Calculated properties

crystal; space group; system; theory; remark; result
Rb₂SiH₅F; I4mm, No. 107; -; PBEsol; without LO-TO splitting; highest zone-center phonon 1776 cm⁻¹
Zn₄RuLu; F4̄3m, No. 216; -; HSE06; -; volume 15.3 Å³ per atom
ordered Mg₀.₂₅Cd₀.₂₅Zn₀.₅O; R3m, No. 160; +2% (112̄0) biaxial strain; MACE-MPA-0 (machine-learned potential); -; volume 13.7 Å³ per atom
C₁₂H₄N₂Se₂; P1̄, No. 2; -; HSE06+D3(BJ); -; calculated smallest direct gap 1.020 eV
VKCs₂Cl₆; Fm3̄m, No. 225; -; MACE-MPA-0 (machine-learned potential); -; volume 32.4 Å³ per atom
BiF₃ (bismuth(III) fluoride); P6₃/mmc, No. 194; -; r2SCAN; -; electron effective mass 1.84 electron masses
ordered In₀.₂Ga₀.₈P₀.₄Sb₀.₆; Imm2, No. 44; -; PET-MAD-S 1.6 (machine-learned potential); without LO-TO splitting; highest zone-center phonon 344 cm⁻¹
WNb2Ge2Si4; C2/m; +2% uniaxial strain along [001]; LAK; -; density of states within about 0.2 eV of the Fermi level 0.254 states/eV per atom
CoPtCu2Al4; P4mm; -; PBEsol; -; "density of states within about 0.2 eV of the Fermi level 0.291 states/eV per atom; spin polarisation near the Fermi level 8.46 %; largest spin moment on one atom 0.463 μB; magnetocrystalline anisotropy (positive for an easy axis) -0.002 meV/atom; magnetocrystalline anisotropy per volume (positive for an easy axis) -0.021 MJ/m³; orbital moment of the most magnetic element 0.017 μB"
Li₂Pt₃Ti; Cmmm, No. 65; keeping the TiPt₃Au₂ lattice; HSE06; -; calculated band gap 0.00 eV
ordered Mo₀.₅W₀.₅S₂; P6̄m2, No. 187; -; LDA; -; formation energy -1.08 eV per atom
half-Heusler SnPtMg; -; -; HSE06; -; bulk modulus 102 GPa